First-principles data

Pca2₁ Hf0.5Zr0.5O2 with 6.25% Cd on cation sites, compensated by vacancies on 3.12% of O sites, stress-free, one quasi-random Hf15Zr15Cd2O62 cell, uniform polarization reversal with oxygen crossing the cation planes, through Pbcm by r²SCAN+rVV10 (remark: not checked against measurements) => switching barrier Eb 142.8 meV per formula unit, energy difference between the reversed and initial states at fixed dopant positions 1.5 meV per formula unit, switched charge density along c divided by two (Ps) 63.0 μC/cm2
wz-AlN:Mg,Ta with 25% Mg and 12.5% Ta as percentages of all cation sites, (0001) film at +3% biaxial strain, one quasi-random Al30Mg12Ta6N48 cell, uniform polarization reversal through the layered hexagonal structure by r2SCAN (remark: not checked against measurements) => switching barrier Eb 60.4 meV per formula unit, energy difference between the reversed and initial states at fixed dopant positions -1.1 meV per formula unit, switched charge density along c divided by two (Ps) 103.7 μC/cm2